GaAl2C [P63/mmc], Cd substituting for Al, 1 in 36; HSE; energy of substitution 2.6 eV
AgCuO2 [P21/c], (001) surface, 7.2 Å film; LDA (remark: doubtful: it includes the strain energy of another functional's geometry); surface energy σ 1.0 J/m^2
ZrTiSi [I4/mmm]; r²SCAN+SOC; formation energy per atom -0.8 eV atom⁻¹
ordered PtSe1.5Te0.5 [P1], neutral missing Pt atom (next to 3 Se and 3 Te), 36-atom cell; r²SCAN+D3(BJ); average outward displacement of the defect's nearest neighbors -0.090 Å; displacement d_max of the most displaced host atom 0.600 Å
La3W2N6 (101) [I4/mmm], 7.8 Å film; rev-vdW-DF2; work function 3.1 eV
cinnabar-type HgO, Fe replacing Hg, 1 in 12; rVV10 (remark: doubtful: the moment doesn't fit the electron count, so bands are partly filled on this k-mesh); net μ_spin per cell 4.764 μ_B; largest single-site spin moment (m_max) 3.553 μ_B
SbSeCl [R-3m], Pb substituting for Sb, 1 in 8; r²SCAN+rVV10 (remark: doubtful: it includes the strain energy of another functional's geometry); energy of substitution -0.2 eV
KLaTi2O6 [Imm2], neutral missing La atom, 40-atom cell; GGA-PBEsol; net μ_spin per cell 3 μ_B; largest single-site spin moment (m_max) 0.185 μ_B
Ti3Cu2Al [P4/mmm], neutral Ti on the Al site, 24-atom cell; LDA; density of states N(E) averaged over approximately EF ± 0.4 eV 1.146 states/eV per atom
SrCaAuN (110) [Cmcm], 10.8 Å film; GGA-PBEsol; electron affinity 2.4 eV
KLiZnTe2 (100) [I-4m2], 8.7 Å film; GGA-PBEsol; electron affinity 3.3 eV
ordered Cd0.5Zn0.5S [Pna2_1]; HSE; calculated bandgap 2.7 eV
SrAgO2 [C2/m]; LDA; average volume per atom 15 Å3/atom
FeMnPtPd2Ni3 [Pm]; optB86b-vdW (remark: doubtful: it includes the strain energy of another functional's geometry); FePt2Pd2Ni3–FeMn2Pd2Ni3 mixing energy (P2/m endmembers as reference) -6.016 meV atom⁻¹
PtNiCu2 [I4/mmm], neutral missing Cu atom, 32-atom cell; HISS; spin polarisation near the Fermi level -7.21 %; largest single-site spin moment (m_max) 0.980 μ_B
CeNi9Si2 [I4_1/amd]; rMS-RPBEl (remark: doubtful: it includes the strain energy of another functional's geometry); formation energy per atom -0.5 eV atom⁻¹
Mg2ZnNiO4 [Cmmm]; GGA-PBEsol (remark: not the ground state); B0 179 GPa
YCu4Al2 [I4/mmm]; HSE (remark: doubtful: it includes the strain energy of another functional's geometry); formation energy per atom -0.4 eV atom⁻¹
ScHfPt4Al2 [P-6m2], Nb replacing Hf, 1 in 4; HSE; density of states N(E) averaged over approximately EF ± 0.4 eV 0.384 states/eV per atom
AgGaTe2 [I-42d], In substituting for Ga, 1 in 8; PET-OMAD-S+D3(BJ) (machine-learned potential); energy of substitution 0.1 eV
hexagonal CdTe (10-10), 4.0 Å film; r²SCAN; surface energy σ 0.2 J/m^2
MgPd14In [P4/mmm], neutral missing Pd atom (site 2 of 5), 32-atom cell, from the pure elements; MACE-MPA-0 (machine-learned potential); E_form 1.3 eV
AgZnGa, (11-20) film, about 9 Å thick, with Cu for the outermost Ag; GGA-PBEsol; average nearest-neighbour interatomic distance 2.524 Å; thickness d from the bottommost to the topmost atom 7.380 Å; nearest-neighbour distance from a substitution site to the rest of the slab 2.427 Å
TiW2Mo4Al [R-3m]; r²SCAN; a-axis length 4.449 Å; lattice parameter c 21.75 Å